Simulation summary

1T-VS₂ was studied in rVV10, where its density of states N(E) averaged over approximately E_F ± 0.4 eV equals 0.621 states/eV per atom, its degree of spin polarisation around E_F equals 12.07 % and its highest spin magnetic moment among all atomic sites equals 0.589 Bohr magnetons.

Within N12, Cs₃NaLa₂Ru₂O₁₂ [P-4m2] is found to have a density of states N(E) averaged over approximately E_F ± 0.4 eV of 0.549 states/eV per atom and a mixing energy relative to Cs₂LaRuO₆ and Na₂LaRuO₆ in the Fm-3m structure of 1.136 meV/atom.